Calculated properties

With transition-state theory on ωB97M-V//r²SCAN+rVV10, we obtain for the reaction O-[C4H12NSi]* + Ti(NMe2)4 → O-Ti(NMe2)3* + [C4H12NSi]NMe2 (Ti(NMe2)4 = tetrakis(dimethylamido)titanium) at a full inhibitor layer of bis(dimethylamino)dimethylsilane (bound by SiMe2(NMe2)2 + H* → SiC4H12N* + C2H7N; 2.1 per nm²), less one molecule per cell, on amorphous SiO2 with 4.1 OH per nm² (1.45 nm² cell, gas at 10 Pa) (remark: not checked against measurements; a higher saddle may lie on the way; an unconfirmed saddle; one patch of a glass that a learned potential made; the reference layer relaxed to a lower form; the slab has a lower form; with estimated vibrations) a log10 of the net rate per site in s⁻¹, ignoring competing reactions (150 °C) of -11.2, a log10 of the net rate per site in s⁻¹, ignoring competing reactions (250 °C) of -9.7 and a log10 of the net rate per site in s⁻¹, ignoring competing reactions (350 °C) of -8.6.